Calculated properties

O8 Re2 Zn1 (#164) / SevenNet-l3i5+D3(BJ) (machine-learned potential) / formation energy -1.6 eV/atom
Ta2WMo (Fm-3m) / rMS-RPBEl / average DOS within approximately ±0.4 eV of the Fermi level 0.739 states/eV per atom
In1 N1 O1 Zn1 (#26), (010) slab, 5.8 Å film / r2SCAN+D4 (remark: doubtful: the cells may differ in a second way, such as a distortion that only some of them made, so their differences needn't come from the stated change) / ionization potential (IP) 5.4 eV
C1 Sc2 (#164), P atom occupying a C lattice site (PC), 1 in 9 / DFT (LDA) / average DOS within approximately ±0.4 eV of the Fermi level 0.888 states/eV per atom
Zr5Ga3, (101) film, about 7 Å thick / HSE12s / calculated electronic band gap 0.0 eV
Au2 Ni1 Zn1 (#99), (110) slab, 8.1 Å film / r2SCAN+rVV10 / surface energy σ 1.6 J/m2
Bi1 Br1 Po1 (#156) / rVV10 / second-order elastic constant C13 20.29 GPa / second-order elastic constant C33 36.95 GPa / second-order elastic constant C44 15.96 GPa / Poisson's ratio (Hill) 0.290
Ba1 Cr2 O8 Zn1 (#148), neutral O-site vacancy (VO) (2-fold site), 36-atom cell, from the pure elements / r2SCAN+rVV10 / ΔEf 3.1 eV